Calculated properties

At the HSE06+D3 level, SiGeSe2S2 (space group P2_1) (superlattice with a 2 + 2 repeat) shows a calculated energy band gap of 2.92 eV.
At the HSE06 level, AgInSeTe (space group R3m) shows a calculated energy band gap of 0.00 eV.